single Ga atom adsorbed on monolayer 1T-ZrS$_2$ | transition-state theory on PBEsol with r2SCAN+rVV10's prefactor (remark: the same calculation in r2SCAN+rVV10 missed its lab check on barriers) | rate per path of hopping in the easiest direction (25 °C) 9.6e+08 s⁻¹ | rate per path of hopping in the easiest direction (100 °C) 4.3e+09 s⁻¹ | rate per path of hopping in the easiest direction (250 °C) 2.4e+10 s⁻¹ | rate per path of hopping in the easiest direction (400 °C) 6.3e+10 s⁻¹
gaseous CoClBr2, name: dibromochlorocobalt | binary-encounter-Bethe (BEB) theory on G0W0 levels//ωB97X-D3(BJ) (remark: not checked against measurements) | electron-impact ionization rate coefficient (Maxwellian electrons, kT = 2 eV) 3.3e-16 m³/s | electron-impact ionization rate coefficient (Maxwellian electrons, kT = 3 eV) 3e-15 m³/s | electron-impact ionization rate coefficient (Maxwellian electrons, kT = 5 eV) 2e-14 m³/s | electron-impact ionization rate coefficient (Maxwellian electrons, kT = 10 eV) 1e-13 m³/s
amorphous In-Zn oxide (In:Zn = 1:3), Zn atom (bonded to 4 O; 3.49 Å from the defect) at an O vacancy holding two H (charge 0; as two H on metals; the missing O was bonded to 3 In and 1 Zn; nearest metals In at 1.7 Å, Zn at 2.3 Å, In at 2.4 Å, In at 2.7 Å and In at 3.6 Å) | HSE06 on r2SCAN geometries (remark: such values missed their lab check; a learned potential made the glass) | quadrupole coupling C_Q of ⁶⁷Zn 26.0 MHz
fluorinated monoclinic HfO$_2$(-111) with a surface F density of 18.3 × 10¹⁴ cm⁻², surface Hf atom (bonded to 7 O and F; 5.5 Å below the adsorbate-free surface's top heavy atom) beside intact adsorbed AlMe3, adsorption density 0.76 nm⁻² | HSE06 ΔSCF on r2SCAN+rVV10 geometries (remark: its lab check passed, but had no case like this; the surface is metastable, as it has a lower form; partly dissociated, with a bond stretched by over 18%; its calibration, in a metal, may not carry over; at best metastable, as a reacted form is lower; a bond of the surface opens; less sure for a transition metal in a compound) | core-level Hf 4f7/2 binding energy (from the vacuum level of the adsorbate-free surface, calibrated to one measured line) 23.94 eV
La atom dissolved interstitially in amorphous Y$_2$Si$_2$O$_7$, charge state +3, E$_F$ at midgap, averaged over the lowest-energy site of each cell | DD-PBE0 on r2SCAN geometries (remark: not checked against measurements; a learned potential made the glass) | solution energy (against a free La atom) -9.15 eV
wurtzite GaN (P63mc), Ca on Ga's site next to Cd on Ga's site, charge +1, spin 3/2, about C1 symmetry | r2SCAN on HSE06 geometries (remark: a state with opposed spins is lower; the ground state is unsure) | net spin on all the Ca atoms 0.06 electrons | net spin on all the Cd atoms 0.06 electrons | net spin on all the Ga atoms -0.08 electrons | net spin on all the N atoms 2.96 electrons
gas-phase conversion of GaFI$_2$ to GaI$_3$ via protonolysis by HI with release of HF | ωB97X-D3(BJ) | Ga-F distance (reacting bond in the first reactant) 1.75 Å | Ga-F Mayer bond order (reacting bond in the first reactant) 1.01 | Hirshfeld charge on the Ga in the first reactant 0.46 e | H-I distance (reacting bond in the second reactant) 1.61 Å | H-I Mayer bond order (reacting bond in the second reactant) 0.99
aqueous cleavage of the Si-O bond of the silicon oxynitride cluster model Si(NH$_2$)(OH)$_2$-OSiH$_3$ by OH⁻ with N(CH$_3$)$_4$⁺, 3 extra explicit H2O, [preassociated etchant] = 1 M, associative mechanism | PBE0-D3(BJ)/SMD//B3LYP-D4 (remark: this method missed its lab check; the change with temperature is unreliable) | log10 of the Eyring rate per bond in s⁻¹ (80 °C, 1 mol/L of preassociated etchant) 4.0
ferroelectric LiNbO$_3$, vanadium-for-Li substitution | HSE | distance from the V atom to its nearest neighbour, O (charge +1) 2.10 Å | displacement of the V atom from the lattice site (charge +1) 0.19 Å | distance from the V atom to its nearest neighbour, O (charge -1) 2.09 Å | displacement of the V atom from the lattice site (charge -1) 0.25 Å | distance from the V atom to its nearest neighbour, O (charge -2) 2.08 Å | displacement of the V atom from the lattice site (charge -2) 0.30 Å
C (Fd-3m), H at an interstitial site paired with a substitutional Sn atom, total magnetization (μB): 0 for q = +1, 1 for q = 0 | DD-r2SCAN (remark: the pair isn't bound at some charges; such values missed their lab check) | relaxation energy (charge +1, from the geometry of charge 0) 1.65 eV | relaxation energy (charge 0, from the geometry of charge +1) 0.85 eV
Al-substituting P at the [001] symmetric tilt Σ5 (210) grain boundary in CsCl-type RuAl, 1 solute atom per 1.19 nm² | RPBE (remark: not checked against measurements) | Rice-Wang change in the work of separation per solute atom (negative if embrittling) (solute at its most stable site on either fracture surface) 0.15 eV
rutile (TiO$_2$), Co-for-Ti substitution, charge 0, spin 1/2, about C1 symmetry, nucleus: Co with 6 O at 1.85 to 1.91 Å, part of the defect and with the most spin | PBEsol on HSE06 geometries (remark: not checked against measurements; a lower, rearranged state exists) | quadrupole coupling eQVzz/h of ⁵⁹Co -100 MHz
Ga vacancy near the interface of Si$_3$N$_4$ on the polar faces of Al$_{0.25}$Ga$_{0.75}$N, site 5.8 Å inside Al$_{0.25}$Ga$_{0.75}$N from interface 1, where the metal face (0001) of Al$_{0.25}$Ga$_{0.75}$N meets Si$_3$N$_4$, with 4 N nearest neighbours | TASK (remark: one site in one model; the same calculation in HSE06 missed its lab check) | effective correlation energy U (charge -1) 0.42 eV | effective correlation energy U (charge -2) 0.50 eV
vacuum-separated ZrO$_2$ (010) slab containing 6 cation planes and constructed from the non-centrosymmetric orthorhombic structure (space group Pca2_1), polar axis: c, supercell: 2×1 (54 Å²), surfaces: bare, defects per supercell: 2 Al_Zr + 1 V_O, dopant position: outermost cation layer | r2SCAN+rVV10 (remark: not checked against measurements) | mean change on doping in the bond vectors of cation layer 1 (counted from the face near the dopants) 0.59 Å | mean change on doping in the bond vectors of cation layer 2 (counted from the face near the dopants) 0.44 Å | mean change on doping in the bond vectors of cation layer 3 (counted from the face near the dopants) 0.33 Å | mean change on doping in the bond vectors of cation layer 4 (counted from the face near the dopants) 0.18 Å | mean change on doping in the bond vectors of cation layer 5 (counted from the face near the dopants) 0.05 Å | mean change on doping in the bond vectors of cation layer 6 (counted from the face near the dopants) 0.02 Å
bare W(110) surface, band of the W-O stretch of O bonded to C and two W (mixed with the skeletal bend at C bonded to O, Ru and three W; one mode per cell) at the reacting site after the step Ru(dmbd)(CO)3 → Ru(dmbd)(CO)2* + CO* (dmbd = 2,3-dimethylbutadiene), cell area 1.1 nm² | GGA-PBEsol (remark: such values missed their lab check in r2SCAN+rVV10; the product may have lower forms) | harmonic wavenumber 317 cm-1
near-interface H interstitial in the o-Hf$_{0.5}$Zr$_{0.5}$O$_2$(100)/a-Al$_2$O$_3$ stack, on the a-Al$_2$O$_3$ side, 5.4 Å from interface 2, bonds: 1 O at charge +1, 2 Al at charge -1 | HSE (remark: one site in one model; its depth differs with its charge) | net spin moment (charge state -1) 0.00 μB | length of the H atom's shortest bond, to Al (charge state -1) 1.613 Å | intrinsic atomic orbital (IAO) charge of the H atom (charge state -1) -0.25 e